Calculated properties

[a mean-field microkinetic model on r²SCAN+rVV10//rev-vdW-DF2 (worse than guessing on published processes)] thermal ALD of ruthenium on a Ru(0001) surface from Ru(hfac)2(CO)₂ (hfac = hexafluoroacetylacetonate) followed by Si₂H₆, doses: 10 Pa for 2 s then 100 Pa for 10 s, with 5 s purges, hfac: hexafluoroacetylacetonate (remark: this model missed its lab check; the model has no sink for the precursor's carbon, so any that stays limits growth; no growth of Ru, with solid Ru2Si3 favoured; that may be false, as this functional puts deposition too far uphill): net Ru growth per cycle (100 °C) = 0.00 atoms/nm², net Ru growth per cycle (300 °C) = 0.00 atoms/nm², net Ru growth per cycle (400 °C) = 0.00 atoms/nm²